{"formula": "inverse Heusler Fe2CoSi", "sg": "F-43m", "case": "temperature: 300", "xc": "Boltzmann equation in r²SCAN", "remark": "without scattering by electrons or spins; metallic, and in good metals electrons carry most of the heat; the lattice part leaves out scattering by electrons, so may be too high", "r2SCAN BTE lattice thermal conductivity at 300 K, averaged over x, y and z [W/mK]": 31.61, "lattice contribution to the thermal conductivity along the least conducting axis at 300 K, calculated by solving the BTE with the r²SCAN functional [W/mK]": 31.61, "max-to-min anisotropy ratio of the phonon thermal conductivity at 300 K from r²SCAN BTE calculations": 1.00}
{"formula": "TbLiSe2", "sg": "R-3m, #166", "xc": "HSE06", "remark": "4f levels left out", "calculated minimum direct band gap [eV]": 3.52}
{"formula": "SnHf3O8", "sg": "P2, #3", "xc": "Boltzmann equation in r²SCAN", "off-diagonal share of κ_lat at 300 K with the r2SCAN meta-GGA [%]": 2.68, "max-to-min anisotropy ratio of the phonon thermal conductivity at 300 K from r²SCAN BTE calculations": 1.55, "lattice contribution to the thermal conductivity along the least conducting axis at 300 K, calculated by solving the BTE with the r²SCAN functional [W/mK]": 8.49, "average frequency-normalised phonon broadening at 300 K at the r2SCAN level [%]": 1.3, "r2SCAN BTE lattice thermal conductivity at 300 K, averaged over x, y and z [W/mK]": 11.41}
{"formula": "BeZnSi2N4", "sg": "Pc, #7", "case": "temperature: 300, grain: 50, mass of: Zn, mass: 28.0", "xc": "Boltzmann equation in r²SCAN, with Zn's mass set to 28", "direction-averaged κL (50 nm grains, 300 K, r²SCAN phonon BTE, one element's mass changed) [W/mK]": 14.55}